Relaxed structures from a DFT study of interstitial O near the interface of monoclinic HfO2(001) on amorphous SiO2

They can include metastable forms and reference structures, such as a clean host or a free molecule. Learned potentials proposed many of the starting structures, and made any amorphous part.

A periodic cell (Hf50O179Si39), relaxed in r2SCAN:
268
Lattice="11.4649 0 0 0.1224 11.5557 0 0 0 26.6217" pbc="T T T"
O 10.5 1.824 0.097
O 0.536 4.074 0.054
O 2.901 8.642 0.128
O 7.945 8.82 0.102
O 3.461 11.316 0.09
O 1.191 6.726 0.229
O 6.161 4.157 0.297
O 2.787 2.292 0.511
O 9.653 5.294 0.527
O 0.6 9.307 0.548
O 7.463 0.243 0.616
Hf 5.69 11.394 0.675
O 5.47 6.997 0.766
Hf 3.559 6.774 0.973
Hf 10.002 9.013 0.981
Hf 0.786 2.232 1.22
Hf 7.766 4.491 1.238
Hf 9.131 0.785 1.399
Hf 4.737 3.187 1.384
Hf 0.14 5.578 1.589
Hf 2.423 10.104 1.569
Hf 6.833 7.987 1.677
O 1.202 0.316 1.776
O 8.316 2.686 1.8
O 3.619 4.89 1.754
O 5.86 9.726 1.885
O 10.639 7.35 2.004
O 5.485 1.445 2.36
O 10.141 10.691 2.4
O 0.924 3.771 2.544
O 7.76 6.166 2.462
O 3.304 8.352 2.587
O 10.82 1.751 2.735
O 8.624 8.673 2.72
O 6.305 4.024 2.819
O 1.689 6.272 2.827
O 3.873 10.97 2.782
O 3.56 2.856 3.232
O 10.338 5.119 3.236
O 8.152 0.563 3.281
O 1.265 9.745 3.288
O 5.906 7.587 3.502
Hf 0.224 0.01 3.656
Hf 7.155 2.299 3.683
Hf 2.634 4.62 3.701
Hf 9.505 6.976 3.712
Hf 4.851 9.354 3.753
Hf 3.988 1.059 4.029
Hf 1.788 7.935 4.137
Hf 8.681 10.307 4.096
Hf 10.87 3.356 4.154
Hf 6.33 5.691 4.172
O 1.949 0.799 4.404
O 8.864 3.048 4.498
O 4.332 5.402 4.473
O 6.668 10.041 4.453
O 11.239 7.566 4.563
O 5.88 1.324 5.034
O 10.561 10.558 5.046
O 1.322 3.644 5.099
O 8.234 5.936 5.113
O 3.665 8.257 5.167
O 11.16 1.477 5.329
O 4.387 10.734 5.348
O 6.611 3.792 5.381
O 2.077 6.088 5.42
O 8.96 8.396 5.369
O 3.608 2.054 5.904
O 1.377 8.976 5.926
O 8.293 11.308 5.924
O 10.511 4.388 5.961
O 5.97 6.597 6.054
Hf 1.604 1.749 6.281
Hf 8.49 4.067 6.344
Hf 10.863 8.631 6.341
Hf 6.293 10.972 6.295
Hf 3.941 6.371 6.381
Hf 9.917 0.428 6.705
Hf 5.33 2.761 6.713
Hf 3.121 9.664 6.745
Hf 0.785 5.075 6.785
Hf 7.713 7.357 6.784
O 2.15 11.456 7.034
O 8.977 2.245 7.119
O 4.377 4.544 7.136
O 6.728 9.135 7.096
O 11.328 6.868 7.231
O 10.895 10.289 7.643
O 6.225 1.06 7.656
O 1.667 3.365 7.707
O 8.587 5.666 7.761
O 4.018 7.969 7.768
O 0.112 1.306 7.933
O 4.796 10.534 7.93
O 7.027 3.64 7.989
O 2.459 5.933 8.046
O 9.363 8.208 8.029
O 8.838 0.095 8.515
O 4.293 2.446 8.538
O 2.018 9.313 8.507
O 11.169 4.726 8.621
O 6.679 7.05 8.679
Hf 7.924 1.887 8.898
Hf 5.683 8.823 8.941
Hf 1.099 11.13 8.87
Hf 3.339 4.226 8.976
Hf 10.243 6.531 9.067
Hf 4.725 0.614 9.282
Hf 0.178 2.909 9.361
Hf 7.11 5.223 9.429
Hf 9.393 9.845 9.352
Hf 2.503 7.574 9.456
O 2.727 0.261 9.659
O 7.409 9.549 9.729
O 9.652 2.46 9.847
O 5.102 4.909 9.863
O 0.538 7.124 9.922
O 11.271 10.141 10.204
O 6.61 0.857 10.254
O 2.042 3.19 10.296
O 8.972 5.402 10.385
O 4.44 7.756 10.386
O 0.471 1.003 10.51
O 7.345 3.309 10.528
O 5.16 10.256 10.507
O 2.84 5.623 10.645
O 9.697 7.94 10.724
O 4.339 1.644 11.066
O 2.12 8.874 11.106
O 8.984 10.987 11.129
O 11.272 3.882 11.252
Hf 2.332 1.239 11.503
O 6.719 6.14 11.502
Hf 9.228 3.632 11.576
Hf 4.715 5.945 11.636
Hf 7.08 10.483 11.606
Hf 0.112 8.288 11.707
Hf 10.639 0.01 11.822
Hf 6.147 2.219 11.795
Hf 3.869 9.5 11.883
Hf 1.567 4.615 12.033
Hf 8.41 7.039 12.364
O 7.554 8.787 12.38
O 3.052 11.175 12.357
O 5.019 3.882 12.5
O 1.46 6.926 12.573
O 11.019 9.878 12.711
O 9.642 1.71 12.763
O 2.558 2.926 12.837
O 7.229 0.695 12.886
O 7.614 3.106 13.046
O 9.362 4.967 13.045
O 4.024 7.756 12.991
O 0.776 0.783 13.052
O 5.481 10.529 13.087
O 10.469 7.107 13.193
O 3.288 5.448 13.289
Si 4.008 3.119 13.548
O 4.776 1.61 13.612
Si 2.72 6.948 13.584
Si 8.264 1.743 13.651
O 0.488 4.822 13.654
Si 10.583 5.6 13.917
Si 5.038 0.061 14.243
O 7.98 6.878 14.326
O 1.512 9.989 14.31
Si 0.912 11.52 14.432
O 10.623 0.034 14.779
O 2.303 7.549 15.035
O 3.881 3.54 15.059
O 3.941 11.011 15.085
O 8.182 1.741 15.276
O 6.128 0.29 15.402
O 10.342 5.327 15.496
Si 1.559 8.909 15.525
O 8.909 8.996 15.602
O 1.608 0.584 15.69
Si 8.117 7.565 15.757
O 11.49 8.628 15.914
O 10.507 11.159 16.147
Si 6.877 1.437 16.244
Si 10.222 9.537 16.34
Si 2.918 11.194 16.307
O 6.665 7.814 16.4
O 5.975 2.79 16.461
Si 4.577 3.638 16.5
O 2.353 9.711 16.704
O 4.698 5.226 16.782
Si 10.152 5.747 17.039
O 8.887 6.745 16.957
O 3.498 3.033 17.531
O 11.5 6.495 17.53
O 3.464 0.383 17.563
O 7.192 0.812 17.705
O 4.512 7.775 17.701
Si 6.049 8.328 17.789
Si 4.124 6.21 17.946
O 10.067 9.549 17.93
O 6.369 9.903 17.857
O 2.538 6.09 18.14
O 9.933 4.563 18.162
Si 3.053 1.739 18.368
O 1.466 1.697 18.628
Si 6.994 11.122 18.722
Si 1.07 6.327 18.75
O 10.76 0.223 19.196
O 6.631 7.689 19.178
O 4.901 5.696 19.269
Si 9.971 10.443 19.266
O 8.396 10.782 19.483
Si 10.645 4.261 19.621
O 0.601 5.049 19.63
O 1.021 7.665 19.637
Si 0.318 1.36 19.725
O 3.898 1.792 19.728
O 5.838 11.411 19.809
O 10.902 2.697 19.905
Si 6.109 6.429 20.049
O 7.341 5.428 20.292
O 10.624 9.492 20.406
O 1.798 9.99 20.48
Si 0.64 8.85 20.634
Si 4.742 0.8 20.676
O 9.758 4.787 20.873
O 1.079 0.887 21.097
O 5.778 1.687 21.527
Si 8.299 4.974 21.515
O 5.471 6.821 21.497
O 3.728 11.533 21.522
Si 2.134 11.175 21.551
O 5.2 4.186 21.984
O 7.721 3.555 22.109
O 0.642 8.335 22.167
Si 6.218 2.982 22.364
Si 5.033 5.692 22.574
O 8.292 6.148 22.661
O 1.668 10.6 23.017
O 3.547 5.835 23.125
Si 0.761 9.295 23.459
O 6.064 2.473 23.903
O 6.013 5.805 23.858
Si 7.408 6.579 23.973
O 10.772 9.756 23.969
O 7.132 8.146 24.238
O 10.152 0.667 24.32
O 11.243 2.968 24.414
O 1.721 4.66 24.369
O 8.283 10.399 24.497
O 3.538 1.428 24.587
Si 3.225 5.173 24.578
O 1.38 8.415 24.652
O 10.726 5.493 24.756
Si 9.815 10.739 24.802
Si 4.815 2.427 24.906
O 4.151 3.888 24.948
Si 0.339 4.342 25.064
Si 11.101 1.59 25.2
O 8.165 6.01 25.294
Si 7.279 9.391 25.286
O 1.136 1.052 25.667
O 3.455 6.22 25.728
O 5.947 10.177 25.712
Si 9.701 6.207 25.776
Si 2.768 1.085 25.977
O 10.157 7.716 26.01
Si 1.4 8.215 26.24
O 5.228 1.82 26.372
O 9.982 10.751 26.421

A periodic cell (Hf50O179Si39), relaxed in r2SCAN:
268
Lattice="11.4649 0 0 0.1224 11.5557 0 0 0 26.6217" pbc="T T T"
O 0.528 4.074 0.044
O 10.489 1.828 0.093
O 2.875 8.64 0.083
O 7.935 8.841 0.113
O 3.443 11.314 0.084
O 1.169 6.725 0.202
O 6.137 4.161 0.296
O 2.771 2.288 0.511
O 9.647 5.288 0.535
O 0.583 9.304 0.508
O 7.446 0.248 0.622
O 5.456 7.01 0.747
Hf 5.67 11.401 0.69
Hf 3.545 6.779 0.94
Hf 9.991 9.014 0.974
Hf 0.774 2.229 1.214
Hf 7.749 4.491 1.229
Hf 9.118 0.785 1.395
Hf 4.718 3.192 1.389
Hf 2.401 10.095 1.542
Hf 0.13 5.578 1.579
O 3.6 4.898 1.743
Hf 6.821 7.985 1.674
O 1.181 0.308 1.766
O 8.301 2.686 1.797
O 5.852 9.724 1.887
O 10.627 7.351 1.998
O 5.47 1.444 2.368
O 10.126 10.688 2.395
O 0.91 3.769 2.537
O 7.745 6.162 2.455
O 3.286 8.353 2.558
O 10.808 1.746 2.734
O 8.611 8.668 2.722
O 6.291 4.021 2.816
O 1.67 6.273 2.818
O 3.856 10.968 2.768
O 3.546 2.857 3.235
O 10.329 5.116 3.234
O 8.14 0.558 3.282
O 1.247 9.738 3.271
O 5.886 7.58 3.492
Hf 0.209 0.003 3.65
Hf 7.14 2.293 3.68
Hf 2.614 4.621 3.694
Hf 9.492 6.969 3.707
Hf 4.832 9.35 3.741
Hf 3.972 1.053 4.026
Hf 10.856 3.351 4.149
Hf 1.768 7.931 4.122
Hf 8.667 10.301 4.093
Hf 6.316 5.688 4.167
O 1.933 0.795 4.396
O 8.851 3.039 4.498
O 4.318 5.397 4.465
O 6.652 10.031 4.452
O 11.223 7.562 4.558
O 5.866 1.315 5.034
O 10.547 10.549 5.043
O 1.307 3.635 5.094
O 8.219 5.928 5.111
O 3.644 8.249 5.15
O 11.145 1.466 5.336
O 4.369 10.725 5.342
O 6.597 3.784 5.38
O 2.059 6.077 5.409
O 8.945 8.387 5.372
O 3.594 2.035 5.91
O 1.36 8.959 5.923
O 8.279 11.296 5.927
O 10.495 4.375 5.959
O 5.953 6.593 6.049
Hf 1.589 1.734 6.282
Hf 8.477 4.053 6.342
Hf 10.847 8.617 6.341
Hf 6.279 10.959 6.29
Hf 3.923 6.361 6.369
Hf 9.903 0.412 6.709
Hf 5.318 2.752 6.71
Hf 3.101 9.654 6.736
Hf 0.771 5.059 6.779
Hf 7.696 7.346 6.783
O 2.113 11.435 7.022
O 8.966 2.231 7.125
O 4.359 4.534 7.123
O 6.717 9.127 7.101
O 11.302 6.847 7.223
O 10.878 10.273 7.643
O 6.213 1.046 7.654
O 1.651 3.349 7.701
O 8.57 5.652 7.762
O 3.999 7.957 7.757
O 4.78 10.52 7.928
O 0.093 1.287 7.954
O 7.016 3.626 7.99
O 2.439 5.919 8.033
O 9.344 8.191 8.037
O 8.822 0.077 8.53
O 4.298 2.446 8.543
O 2.01 9.306 8.509
O 11.15 4.7 8.618
O 6.667 7.04 8.681
Hf 7.912 1.877 8.904
Hf 5.662 8.808 8.941
Hf 1.081 11.111 8.878
Hf 3.326 4.218 8.966
Hf 10.22 6.505 9.064
Hf 4.724 0.603 9.265
Hf 0.154 2.89 9.366
Hf 7.102 5.208 9.431
Hf 2.487 7.554 9.445
Hf 9.359 9.823 9.358
O 2.713 0.297 9.608
O 7.374 9.537 9.75
O 5.094 4.911 9.847
O 9.635 2.436 9.863
O 0.515 7.099 9.901
O 11.241 10.111 10.2
O 6.606 0.842 10.258
O 2.021 3.181 10.281
O 8.969 5.362 10.39
O 4.421 7.753 10.375
O 7.331 3.302 10.536
O 5.127 10.255 10.523
O 0.46 0.968 10.563
O 2.833 5.603 10.631
O 9.664 7.91 10.741
O 4.336 1.616 11.059
O 2.09 8.828 11.098
O 8.961 10.909 11.17
O 11.257 3.85 11.265
Hf 2.348 1.257 11.465
O 6.716 6.128 11.511
Hf 9.217 3.616 11.591
Hf 4.706 5.938 11.625
Hf 7.029 10.458 11.635
Hf 0.094 8.234 11.699
Hf 6.139 2.202 11.801
Hf 10.742 11.479 11.841
Hf 3.821 9.495 11.882
Hf 1.544 4.605 12.036
O 2.888 11.137 12.283
Hf 8.393 7.032 12.399
O 7.476 8.762 12.415
O 5.022 3.894 12.475
O 1.449 6.855 12.524
O 11.077 9.819 12.736
O 9.634 1.593 12.776
O 2.562 2.917 12.816
O 7.191 0.642 12.884
O 7.635 3.042 13.049
O 3.993 7.732 12.964
O 9.351 4.939 13.078
O 5.322 10.547 13.144
O 0.724 0.734 13.182
O 10.47 7.078 13.193
O 3.282 5.422 13.289
Si 4.003 3.157 13.539
O 4.816 1.663 13.588
Si 8.257 1.661 13.647
Si 2.692 6.922 13.559
O 0.479 4.803 13.662
Si 10.577 5.581 13.946
Si 4.947 0.126 14.281
O 0.445 1.658 14.352
O 8.045 6.888 14.369
O 1.544 10.151 14.456
Si 0.618 0.045 14.846
O 2.236 7.564 14.966
O 3.879 3.542 15.059
O 10.668 11.1 15.138
O 3.75 11.447 15.148
O 8.187 1.627 15.267
O 6.099 0.209 15.403
O 10.377 5.356 15.54
O 8.995 9.062 15.491
Si 1.633 8.96 15.555
Si 8.232 7.645 15.768
Si 10.313 9.796 16.043
O 0.115 8.765 16.068
Si 6.875 1.352 16.235
O 1.36 0.319 16.295
O 6.003 2.724 16.402
O 6.782 7.869 16.423
Si 4.615 3.575 16.486
Si 2.917 11.154 16.508
O 2.656 9.552 16.69
O 4.797 5.149 16.792
O 9.038 6.892 16.988
Si 10.257 5.836 17.079
O 3.563 2.939 17.519
O 0.177 6.536 17.534
O 10.052 10.286 17.544
O 7.194 0.773 17.708
O 4.612 7.695 17.698
O 3.514 0.286 17.776
Si 6.122 8.302 17.816
O 6.367 9.885 17.927
Si 4.227 6.136 17.951
O 2.644 5.994 18.132
O 10.012 4.691 18.244
Si 3.14 1.716 18.47
O 1.567 1.764 18.789
Si 1.213 6.375 18.757
Si 7.03 11.102 18.761
Si 10.033 10.615 19.107
O 6.707 7.653 19.199
O 4.998 5.632 19.28
O 10.78 0.387 19.394
O 8.454 10.776 19.485
O 1.315 7.743 19.594
Si 10.723 4.392 19.706
O 0.667 5.194 19.721
O 4.033 1.853 19.796
Si 0.396 1.483 19.871
O 10.739 9.416 19.948
O 5.91 11.41 19.88
O 11.013 2.841 20.01
Si 6.173 6.401 20.071
O 7.405 5.412 20.35
Si 0.726 8.932 20.49
O 1.823 10.138 20.463
Si 4.832 0.819 20.741
O 9.827 4.882 20.968
O 1.145 0.997 21.248
O 5.497 6.803 21.5
O 3.664 0.021 21.575
O 5.891 1.671 21.604
Si 8.356 5.004 21.591
Si 2.187 11.245 21.606
O 5.259 4.169 22.002
O 0.562 8.468 22.041
O 7.793 3.581 22.195
Si 6.291 2.989 22.421
Si 5.048 5.675 22.573
O 8.298 6.183 22.728
O 1.715 10.596 23.04
O 3.547 5.8 23.091
Si 0.743 9.315 23.405
O 5.993 5.811 23.881
O 10.767 9.788 23.946
O 6.093 2.503 23.963
Si 7.381 6.591 24.02
O 10.127 0.683 24.318
O 7.099 8.155 24.271
O 11.234 2.973 24.405
O 1.693 4.688 24.352
O 8.271 10.402 24.495
O 3.544 1.424 24.589
Si 3.208 5.171 24.555
O 1.328 8.381 24.589
O 10.687 5.485 24.754
Si 9.803 10.75 24.795
Si 4.811 2.434 24.921
O 4.118 3.882 24.95
Si 0.32 4.35 25.057
Si 11.089 1.598 25.194
O 8.124 6.015 25.349
Si 7.263 9.41 25.299
O 1.126 1.057 25.656
O 3.444 6.229 25.695
O 5.932 10.197 25.721
Si 9.678 6.204 25.786
Si 2.758 1.085 25.971
O 10.132 7.715 26.003
Si 1.375 8.207 26.188
O 5.208 1.824 26.391
O 9.97 10.757 26.414

A periodic cell (Hf50O179Si39), relaxed in r2SCAN:
268
Lattice="11.4649 0 0 0.1224 11.5557 0 0 0 26.6217" pbc="T T T"
O 0.523 4.077 0.049
O 10.483 1.831 0.1
O 2.87 8.641 0.087
O 7.93 8.835 0.109
O 3.442 11.318 0.086
O 1.163 6.73 0.199
O 6.151 4.162 0.298
O 2.773 2.295 0.511
O 9.641 5.296 0.527
O 0.58 9.312 0.513
O 7.442 0.247 0.628
Hf 5.667 11.401 0.701
O 5.449 7.014 0.755
Hf 3.539 6.781 0.956
Hf 9.989 9.017 0.977
Hf 0.773 2.234 1.218
Hf 7.758 4.49 1.239
Hf 9.116 0.784 1.402
Hf 4.728 3.193 1.387
Hf 2.406 10.099 1.549
Hf 0.133 5.583 1.582
O 3.613 4.897 1.747
Hf 6.822 7.981 1.677
O 1.189 0.314 1.769
O 8.306 2.685 1.803
O 5.863 9.725 1.894
O 10.631 7.354 1.997
O 5.477 1.448 2.366
O 10.132 10.69 2.397
O 0.918 3.773 2.54
O 7.751 6.164 2.46
O 3.296 8.359 2.565
O 10.814 1.75 2.735
O 8.615 8.67 2.72
O 6.298 4.022 2.821
O 1.687 6.278 2.811
O 3.869 10.972 2.766
O 3.554 2.858 3.234
O 10.336 5.122 3.233
O 8.147 0.562 3.29
O 1.256 9.742 3.273
O 5.894 7.581 3.499
Hf 0.218 0.008 3.651
Hf 7.15 2.299 3.69
Hf 2.628 4.623 3.695
Hf 9.501 6.975 3.711
Hf 4.846 9.354 3.748
Hf 3.985 1.057 4.03
Hf 1.784 7.936 4.129
Hf 8.674 10.302 4.098
Hf 10.868 3.357 4.152
Hf 6.327 5.689 4.175
O 1.947 0.794 4.399
O 8.862 3.053 4.493
O 4.33 5.394 4.474
O 6.662 10.033 4.458
O 11.238 7.566 4.554
O 5.879 1.316 5.04
O 10.558 10.555 5.04
O 1.323 3.641 5.096
O 8.232 5.932 5.113
O 3.663 8.251 5.16
O 11.159 1.473 5.327
O 4.383 10.73 5.347
O 6.609 3.784 5.387
O 2.075 6.086 5.41
O 8.959 8.39 5.369
O 3.609 2.048 5.907
O 1.379 8.975 5.92
O 8.291 11.289 5.934
O 10.511 4.38 5.962
O 5.969 6.591 6.056
Hf 1.604 1.743 6.278
Hf 8.49 4.06 6.346
Hf 10.864 8.628 6.337
Hf 6.291 10.962 6.302
Hf 3.94 6.361 6.38
Hf 9.916 0.422 6.705
Hf 5.332 2.749 6.722
Hf 3.126 9.654 6.745
Hf 0.788 5.072 6.782
Hf 7.713 7.348 6.788
O 2.155 11.449 7.029
O 8.96 2.229 7.103
O 4.383 4.535 7.138
O 6.726 9.124 7.101
O 11.331 6.865 7.221
O 10.9 10.282 7.635
O 6.23 1.048 7.668
O 1.674 3.359 7.706
O 8.591 5.656 7.764
O 4.024 7.958 7.771
O 0.119 1.301 7.931
O 4.799 10.525 7.941
O 7.03 3.632 8
O 2.464 5.924 8.041
O 9.365 8.197 8.025
O 8.856 0.095 8.526
O 2.03 9.308 8.51
O 4.304 2.436 8.553
O 11.185 4.729 8.613
O 6.684 7.039 8.688
Hf 7.93 1.883 8.905
Hf 1.114 11.126 8.862
Hf 3.346 4.215 8.979
Hf 5.688 8.815 8.954
Hf 10.25 6.525 9.064
Hf 4.739 0.603 9.304
Hf 9.397 9.833 9.349
Hf 0.193 2.911 9.352
Hf 7.119 5.211 9.438
Hf 2.515 7.561 9.457
O 2.737 0.26 9.661
O 7.41 9.547 9.726
O 9.662 2.507 9.792
O 5.112 4.896 9.87
O 0.549 7.116 9.912
O 11.29 10.134 10.184
O 6.631 0.84 10.278
O 2.057 3.18 10.302
O 8.977 5.411 10.392
O 4.451 7.74 10.405
O 0.492 1.008 10.519
O 5.162 10.239 10.531
O 7.355 3.294 10.553
O 2.85 5.609 10.642
O 9.711 7.931 10.723
O 4.356 1.61 11.097
O 2.133 8.844 11.114
O 8.999 10.933 11.125
O 11.282 3.9 11.232
Hf 2.346 1.215 11.517
O 6.729 6.118 11.524
Hf 9.247 3.633 11.567
Hf 4.728 5.918 11.64
Hf 7.098 10.476 11.624
Hf 0.131 8.253 11.71
Hf 6.189 2.18 11.843
Hf 10.786 11.531 11.782
Hf 3.872 9.468 11.908
Hf 1.572 4.593 12.032
Hf 8.429 7.027 12.368
O 7.543 8.759 12.373
O 3.031 11.145 12.355
O 5.035 3.849 12.515
O 9.654 1.701 12.56
O 1.477 6.87 12.566
O 11.016 9.837 12.696
O 2.557 2.884 12.845
O 7.315 0.674 12.926
O 4.011 7.726 13.029
O 0.674 0.658 13.145
O 7.625 3.079 13.09
O 9.377 4.94 13.078
O 5.491 10.529 13.108
O 10.498 7.08 13.178
O 3.305 5.395 13.29
O 4.804 1.594 13.637
Si 8.402 1.761 13.649
Si 4.008 3.097 13.551
Si 2.719 6.886 13.601
O 0.492 4.776 13.659
Si 10.605 5.586 13.936
Si 4.991 0.041 14.259
O 8.054 6.912 14.347
O 1.555 9.815 14.27
Si 0.78 11.281 14.456
O 3.844 11.011 15.024
O 10.731 11.023 15.037
O 9.184 2.227 15.097
O 3.847 3.479 15.074
O 2.262 7.398 15.074
O 8.028 1.298 15.382
O 5.989 0.218 15.525
O 10.426 5.419 15.54
Si 1.56 8.79 15.539
O 8.906 9.115 15.533
O 1.459 0.4 15.721
Si 8.186 7.659 15.75
O 11.473 8.652 15.959
Si 10.292 9.781 15.994
Si 2.852 11.111 16.282
Si 6.682 1.335 16.428
O 6.722 7.859 16.395
O 5.939 2.763 16.506
Si 4.525 3.6 16.515
O 2.401 9.591 16.688
O 4.712 5.176 16.765
O 8.987 6.9 16.97
Si 10.231 5.876 17.074
O 3.418 0.331 17.511
O 10.149 10.339 17.494
O 3.47 2.985 17.561
O 0.107 6.616 17.604
O 4.535 7.715 17.669
Si 6.056 8.296 17.782
O 7.011 0.796 17.897
Si 4.155 6.157 17.934
O 6.284 9.882 17.912
O 2.577 5.995 18.114
O 9.993 4.702 18.212
Si 3.058 1.659 18.377
O 1.488 1.637 18.718
Si 1.173 6.39 18.787
Si 6.958 11.016 18.842
Si 10.025 10.572 19.073
O 6.645 7.654 19.166
O 4.937 5.648 19.254
O 8.432 10.659 19.422
O 10.692 0.365 19.461
O 1.355 7.734 19.648
O 3.992 1.654 19.676
Si 10.688 4.389 19.676
O 0.629 5.197 19.731
Si 0.345 1.456 19.856
O 10.739 9.365 19.892
O 10.999 2.837 19.951
Si 6.119 6.405 20.048
O 5.885 11.238 20.026
O 7.354 5.418 20.317
Si 0.717 8.93 20.5
O 1.786 10.161 20.479
Si 4.784 0.748 20.745
O 9.776 4.856 20.931
O 1.117 1.024 21.236
O 5.824 1.708 21.51
O 5.455 6.813 21.48
O 3.614 0.034 21.637
Si 8.308 5.002 21.556
Si 2.136 11.267 21.629
O 5.21 4.188 21.99
O 0.525 8.484 22.05
O 7.739 3.58 22.155
Si 6.235 2.993 22.378
Si 5.021 5.695 22.569
O 8.272 6.186 22.688
O 3.528 5.826 23.107
O 1.648 10.624 23.055
Si 0.703 9.323 23.42
O 6.052 2.465 23.906
O 5.986 5.827 23.861
Si 7.379 6.601 23.996
O 10.721 9.776 23.957
O 10.124 0.683 24.323
O 7.101 8.166 24.256
O 11.221 2.975 24.411
O 1.699 4.665 24.359
O 8.244 10.425 24.507
O 3.523 1.428 24.588
Si 3.206 5.17 24.565
O 1.314 8.397 24.594
O 10.7 5.495 24.752
Si 9.778 10.758 24.805
Si 4.801 2.426 24.907
O 4.136 3.887 24.934
Si 0.319 4.349 25.061
Si 11.082 1.6 25.202
O 8.136 6.021 25.312
Si 7.25 9.411 25.303
O 1.119 1.062 25.665
O 3.437 6.219 25.712
O 5.916 10.188 25.731
Si 9.68 6.211 25.777
Si 2.751 1.089 25.977
O 10.133 7.722 26.003
Si 1.369 8.215 26.194
O 5.211 1.826 26.376
O 9.958 10.762 26.422
